DFT results

[rev-vdW-DF2//r²SCAN+rVV10] bare TiN(100) surface, tricarbonyl(cycloheptatriene)molybdenum adsorbed on a full inhibitor layer of pyridine (bound by pyridine → C5H4N* + ½ H2; 4.5 per nm²), supercell area of 1.78 nm² (remark: not checked against measurements; its electronic state is in doubt): molecular adsorption energy (negative if bound) = -0.49 eV
[optB88-vdW//r²SCAN+rVV10] clean copper (111) surface, dichlorodimethylsilane adsorbed, supercell area of 0.88 nm² (remark: not checked against measurements): molecular adsorption energy (negative if bound) = -0.52 eV
[r²SCAN+rVV10] clean tungsten (110) surface, (cyclopentadienyl)trimethoxohafnium adsorbed on a full inhibitor layer of butanethiol (bound by BuSH → C4H9S* + ½ H2; 6.1 per nm²), less one molecule per cell,, supercell area of 1.48 nm² (remark: not checked against measurements; the reference layer relaxed to a lower form): molecular adsorption energy (negative if bound) = -0.73 eV
[rev-vdW-DF2//r²SCAN+rVV10] Ru(0001)-(2×2)-O (0.25 ML, hcp sites), bis(ethylcyclopentadienyl)ruthenium adsorbed on a full inhibitor layer of aniline (bound by aniline → C6H6N* + ½ H2; 4.0 per nm²), less one molecule per cell,, supercell area of 1.76 nm² (remark: not checked against measurements): molecular adsorption energy (negative if bound) = -0.65 eV
[r²SCAN+rVV10] germanium (100) surface, 2×1 dimer reconstruction, with one hydrogen atom on each dimer atom, RuO4 adsorbed, supercell area of 1.28 nm² (remark: not checked against measurements; an electron probably moves on adsorption): molecular adsorption energy (negative if bound) = -0.60 eV
[r²SCAN+rVV10] disordered RuO2 layer on Ru(0001), with 3.8 OH per nm² (a model of ruthenium's native oxide), bis(ethylcyclopentadienyl)ruthenium adsorbed on a full inhibitor layer of butylphosphonic acid (bound by BuPO3H2 + OH* → PC4H10O3* + H2O; 3.8 per nm²), 1.57 nm² cell (remark: not checked against measurements; one patch of a glass that a learned potential made): molecular adsorption energy (negative if bound) = -0.92 eV
[HSE06-D3(BJ)//r²SCAN+rVV10] non-crystalline Al2O3 with 7.2 surface OH groups per square nanometer, MoCl5 adsorbed on a full inhibitor layer of (dimethylamino)dimethyl(3,3,3-trifluoropropyl)silane (bound by SiMe2(C2H4CF3)(NMe2) + H* → SiC5H10F3* + C2H7N; 1.8 per nm²), less one molecule per cell,, supercell area of 1.11 nm² (remark: not checked against measurements; one patch of a glass that a learned potential made; the slab has a lower form): molecular adsorption energy (negative if bound) = -2.26 eV
[r²SCAN+rVV10] clean cobalt (0001) surface, tricarbonyl(trimethylenemethane)ruthenium adsorbed on a full inhibitor layer of trimethoxy(propyl)silane (bound by Si(nPr)(OMe)3 → SiC6H15O3* + ½ H2; 1.4 per nm²), supercell area of 1.47 nm² (remark: not checked against measurements; it binds more strongly between the inhibitors): molecular adsorption energy (negative if bound) = -0.54 eV
[rev-vdW-DF2//r²SCAN+rVV10] model native oxide of Mo: a-MoO3, 4.1 OH nm⁻², H2 adsorbed on a full inhibitor layer of bis(dimethylamino)dimethylsilane (bound by SiMe2(NMe2)2 + H* → SiC4H12N* + C2H7N; 2.0 per nm²), supercell area of 1.46 nm² (remark: r2SCAN+rVV10 missed its lab check on layers' densities and losses; one patch of a glass that a learned potential made): molecular adsorption energy (negative if bound) = -0.13 eV
[r²SCAN+rVV10] hydroxylated wurtzite ZnO(0001) (5.6 bridging OH/nm²), HfCl4 adsorbed on a full inhibitor layer of aniline (bound by aniline + OH* → C6H6N* + H2O; 4.9 per nm²), less one molecule per cell,, supercell area of 1.44 nm² (remark: not checked against measurements; the polar slab has an unscreened field): molecular adsorption energy (negative if bound) = -0.56 eV
[ωB97M-V//r²SCAN+rVV10] α-cristobalite SiO2(101) slab with 4.9 Si-H terminations per nm² of surface, bis(ethylbenzene)molybdenum adsorbed, supercell area of 1.63 nm² (remark: not checked against measurements): molecular adsorption energy (negative if bound) = -0.71 eV
[r²SCAN+rVV10] CoSi2(111) (bare, Si-Co-Si termination), MoO2Cl2 adsorbed on a full inhibitor layer of butanethiol (bound by BuSH → C4H9S* + H*; 3.6 per nm²), less one molecule per cell,, supercell area of 1.10 nm² (remark: not checked against measurements): molecular adsorption energy (negative if bound) = -2.44 eV
[optB88-vdW//r²SCAN+rVV10] Mo(110) with a (2×1) array of threefold-coordinated O adatoms at a coverage of 0.5 ML, HfCl4 adsorbed on a full inhibitor layer of aniline (bound by aniline → C6H6N* + ½ H2; 3.9 per nm²), supercell area of 1.82 nm² (remark: not checked against measurements): molecular adsorption energy (negative if bound) = -0.64 eV
[optB88-vdW//r²SCAN+rVV10] non-crystalline HfO2 with 6.7 surface OH groups per square nanometer, HfCl4 adsorbed on a full inhibitor layer of dichlorodimethylsilane (bound by SiMe2Cl2 + H* → SiC2H6Cl* + HCl; 3.3 per nm²), less one molecule per cell,, supercell area of 1.19 nm² (remark: not checked against measurements; one patch of a glass that a learned potential made): molecular adsorption energy (negative if bound) = -1.10 eV
[optB88-vdW//r²SCAN+rVV10] Si(110), with one H on each top Si atom, tricarbonyl(2,3-dimethylbutadiene)ruthenium adsorbed, 1.25 nm² cell (remark: not checked against measurements): molecular adsorption energy (negative if bound) = -0.63 eV
[optB88-vdW//r²SCAN+rVV10] bare NiAl(110) surface, tetrakis(dimethylamido)hafnium adsorbed on a full inhibitor layer of butanethiol (bound by BuSH → C4H9S* + ½ H2; 6.5 per nm²), supercell area of 0.92 nm² (remark: not checked against measurements; crowded by its periodic images): molecular adsorption energy (negative if bound) = -0.87 eV
[r²SCAN+rVV10] amorphous WO3 with 4.1 OH per nm² (a model of tungsten's native oxide), carrying the product of MoF6 → MoF5* + F*, H2 adsorbed, 1.46 nm² cell (remark: not checked against measurements; one patch of a glass that a learned potential made; the precursor's own reaction is doubtful): molecular adsorption energy (negative if bound) = -0.12 eV
[rev-vdW-DF2//r²SCAN+rVV10] bare β-Mo2N(001), (dimethylamino)trimethylsilane adsorbed, 1.44 nm² cell (remark: not checked against measurements; its electronic state is in doubt; r2SCAN+rVV10's magnetism here may be an artefact; the slab has a lower form): molecular adsorption energy (negative if bound) = -1.35 eV
[r²SCAN+rVV10] bare cubic TaN(100), distorted, MoO2Cl2 adsorbed on a full inhibitor layer of aniline (bound by aniline → C6H6N* + ½ H2; 3.9 per nm²), 1.54 nm² cell (remark: not checked against measurements; its electronic state is in doubt; the adsorbed precursor is ionized, so this holds only at about one per cell; the ideal slab's distortion is peculiar to this cell): molecular adsorption energy (negative if bound) = -1.49 eV
[HSE06-D3(BJ)//r²SCAN+rVV10] wurtzite CoO(0001) with 5.7 bridging OH per nm² (a model of cobalt's native oxide), carrying the product of O-H* + RuCpEt(CO)2 → O-RuEt(CO)2* + CpH, H2 adsorbed, supercell area of 1.40 nm² (remark: not checked against measurements): molecular adsorption energy (negative if bound) = -0.14 eV
[HSE06-D3(BJ)//r²SCAN+rVV10] hydroxylated rutile SnO2(110), with 4.7 terminal OH and 4.7 bridging OH per nm², bis(ethylcyclopentadienyl)ruthenium adsorbed on a full inhibitor layer of (dimethylamino)trimethylsilane (bound by SiMe3(NMe2) + H* → SiC3H9* + C2H7N; 2.3 per nm²), less one molecule per cell,, 1.29 nm² cell (remark: not checked against measurements; sensitive to the slab's thickness): molecular adsorption energy (negative if bound) = -1.01 eV
[r²SCAN+rVV10] Si0.5Ge0.5(100), with OH on each dimer's Si and H on its Ge, on alternate sides of the row, bis(ethylcyclopentadienyl)ruthenium adsorbed on a full inhibitor layer of (dimethylamino)trimethylsilane (bound by SiMe3(NMe2) + H* → SiC3H9* + C2H7N; 3.3 per nm²), less one molecule per cell,, 1.22 nm² cell (remark: not checked against measurements; one random arrangement of the alloy): molecular adsorption energy (negative if bound) = -0.93 eV
[optB88-vdW//r²SCAN+rVV10] bare NiSi(010) slab cut from the Pnma cell with b as its shortest edge, bis(ethylcyclopentadienyl)ruthenium adsorbed, supercell area of 1.13 nm² (remark: not checked against measurements; crowded by its periodic images; the adsorbed molecule has a nearly broken bond; the slab has a lower form): molecular adsorption energy (negative if bound) = -1.98 eV